Calculated properties

(101)-oriented α-cristobalite SiO2 with surface Si–H species at an areal density of 4.9 nm⁻², reaction Si-H* + MoOCl4 → Si-Cl* + MoHOCl3, lateral cell area: 1.63 nm² by r²SCAN+rVV10 → Bader charge of the reacting Si atom at the transition state 3.24 e, Bader charge of the reacting H atom at the transition state -0.59 e, Bader charge of the reacting Mo atom at the transition state 2.37 e, Bader charge of the reacting Cl atom at the transition state -0.65 e